DFT results

gaseous Si(NMe2)3(OEt)⁺, doublet, cation of: tris(dimethylamino)(ethoxy)silane by ωB97X-D3(BJ) => largest angle subtended at Si by N and O 120 °